Calculated properties

Co3PtSe8 [C2/m] was studied in r²SCAN+rVV10, where its mean atoms-in-molecules (AIM) charge on Co equals 0.54 e, its mean atoms-in-molecules (AIM) charge on Pt equals 0.12 e and its mean atoms-in-molecules (AIM) charge on Se equals -0.22 e.

SrLa2SbN [P4/mmm] was studied in r²SCAN+rVV10, where its worst-axis ρ_0λ equals 14.8 ×10⁻¹⁶ Ω m².

NaGd2WO6 [C2/m] was studied in r²SCAN+U, where its magnetization M equals 0.0 μ_B/atom.

Within r²SCAN, Sc5Ge2As [I4/mcm] is found to have a main component V_zz of the EFG tensor at Ge of 7.13 ×10²¹ V/m², a germanium electric field gradient (EFG) asymmetry parameter of 0.53, an abs(C_Q) for Ge of 33.8 MHz, a position of the highest-frequency peak in the germanium NQR spectrum of 5.50 MHz, a main component V_zz of the EFG tensor at As of 1.88 ×10²¹ V/m² and an arsenic electric field gradient (EFG) asymmetry parameter of 0.00.